Simulation summary

According to r2SCAN molecular dynamics, the Si primary knock-on atom (PKA) in SiO2 (α-quartz lattice, CN = 4 (O), N_atoms = 180, T = 0 K, angle of recoil to [10-10] ≈ 3°, to an outward bond vector = 50°, impact parameter b = 1.0 Å for O at 4.0 Å along the recoil direction, E_PKA = 61.6 eV, single run) has a number of displaced atoms remaining (interstitial, off-site or antisite) of 12, a number of same-species replacements of 0.00 and a distance between the initial and final positions of the primary knock-on atom (PKA) of 5.6 angstrom.